Q: What does rSCAN give for AlBN2 (P3m1)?
A: The calculated smallest valence-to-conduction band gap at the same k-point is 5.468 eV.

Task: estimate the rSCAN result for CdZnO2 (P3m1) (+2% biaxial strain in the (0001) plane, other dimensions held).
Answer: calculated smallest valence-to-conduction band gap at the same k-point 0.369 eV